Formula & Space group & Method & Calculated energy gap [eV] \\
\hline
Cs3NaAu4 & P4/mmm & HSE & 0.00 \\
scheelite-type sodium perrhenate & - & HSE & 5.13 \\
NaPd2H5 & No. 65 & r²SCAN & 0.00 \\
sodium orthothioborate (Na3BS3) & No. 190 & GGA-PBE & 2.54 \\
trisodium vanadate (Na3VO4) & No. 217 & HSE & 5.19 \\
Cs2Sn2Se2S3 & No. 15 & HSE & 1.68 \\
KAs2F7 & No. 44 & r2SCAN+rVV10 & 5.46 \\
dicalcium ferrite (Ca2Fe2O5) & No. 25 & r2SCAN+U & 2.12 \\